Simulation summary

Crystal  Method  Remark  per-path rate constant for interlayer hopping down the step at 25 °C [s⁻¹]  per-path rate constant for interlayer hopping down the step at 100 °C [s⁻¹]  per-path rate constant for interlayer hopping down the step at 250 °C [s⁻¹]  per-path rate constant for interlayer hopping down the step at 400 °C [s⁻¹]
lone copper adatom at an A step on Cu(111) whose edge has nickel in every second site  transition-state theory on r²SCAN+rVV10  this method missed its lab check on barriers; the added element's arrangement is assumed  800  63000  9e+06  1.4e+08
lone rhodium adatom at an A step on Rh(111) whose edge has silicon in every second site  transition-state theory on r²SCAN+rVV10 with PBEsol's prefactor  this method missed its lab check on barriers; the adatom is metastable, as it's lower once it enters or rearranges the surface; the slab's magnetism may be an artefact; the added element's arrangement is assumed  68  9500  2.7e+06  6e+07